{"compound": "Si dangling bond (backed by three Si) with added F near the interface of nitrided SiO2 on Si(001)", "system": "1.4 Å into the Si from interface 1", "method": "HISS", "remark": "one site in one model; shallow levels aren't counted; a lower structure may be missing", "defect charge stable across the Si bandgap [e]": 0.00}